DFT results

formula	system	method	remark	activation barrier from the adsorbed reactant [eV]
reaction Al(hfac)I* → Al(hfac)* + I* on Al/Cu-terminated θ-CuAl2(101)	hfac: hexafluoroacetylacetonate	optB88-vdW//rev-vdW-DF2	the same calculation in rev-vdW-DF2 missed its lab check	0.37
reaction Al(C2H5)(Cp)* → Al(Cp)* + C2H5* on Al/Ru-terminated RuAl(110)	-	r2SCAN+rVV10//rev-vdW-DF2	the same calculation in rev-vdW-DF2 missed its lab check; an adsorbate's ring lies on the surface, and has nearly left its metal; the slab's lower magnetic state isn't used	0.53
splitting of surface-bound MoI₂ into surface-bound MoI and one iodine adatom on the molybdenum/silicon-terminated (110) face of tetragonal MoSi₂	-	RPBE//rev-vdW-DF2	the saddle has no imaginary mode on a rigid slab	0.79
adsorbed COOH splitting into adsorbed CO and OH on the C54-TiSi₂(131) slab (Si/Ti-terminated, axes a < b < c)	-	optB88-vdW//rev-vdW-DF2	the same calculation in rev-vdW-DF2 missed its lab check	0.43